Q: What does HSE06 give for C1 Hf2 N2 Nb2 [Imm2, No. 44]?
A: The density of states N(E) averaged over approximately EF ± 0.4 eV is 0.309 states/eV per atom.

Task: estimate the HSE06 result for a neutral O vacancy (5-fold site) in Sc4O5 [I4/m] (36-atom cell).
Answer: density of states N(E) averaged over approximately EF ± 0.4 eV 0.258 states/eV per atom